{"compound": "MoBO3", "space_group": "R-3c", "system": "start: r²SCAN", "method": "DFT (r2SCAN)", "r²SCAN bandgap before the G₀W₀ correction [eV]": 1.86}
{"compound": "WBO3", "space_group": "R-3c", "system": "start: r²SCAN", "method": "DFT (r2SCAN)", "r²SCAN bandgap before the G₀W₀ correction [eV]": 1.59}
{"compound": "vanadium monoxide", "space_group": "Pmmn", "system": "start: r²SCAN", "method": "DFT (r2SCAN)", "r²SCAN bandgap before the G₀W₀ correction [eV]": 1.55}
{"compound": "lepidocrocite (iron oxyhydroxide)", "space_group": "Cmc2_1", "system": "start: r²SCAN", "method": "DFT (r2SCAN)", "r²SCAN bandgap before the G₀W₀ correction [eV]": 1.45}
{"compound": "FeGaRh2O6", "space_group": "R3", "system": "start: r²SCAN", "method": "DFT (r2SCAN)", "r²SCAN bandgap before the G₀W₀ correction [eV]": 1.14}